Simulation summary

Compound  Case  Functional  Remark  ΔH_sol (elemental solute reference) [eV]
L12 Fe₃Ga  dilute Zr dopant  r2SCAN  it replaces Fe; with a chemical potential of -0.14 eV for the replaced atom  0.91